r²SCAN+rVV10 predicts that cubic BaCd intermetallic in Pm3̄m has a formation energy from the elements of -0.34 eV/atom.